With DFT-r2SCAN, we obtain for SrRhO3 (space group Cmcm, #63) a log moment slope with log volume of 0.07 and a hydrostatic bulk modulus of 163 GPa.

With DFT-r2SCAN, we obtain for V6CoRh (space group Pm-3, #200) a log moment slope with log volume of 15.7 and a hydrostatic bulk modulus of 221 GPa.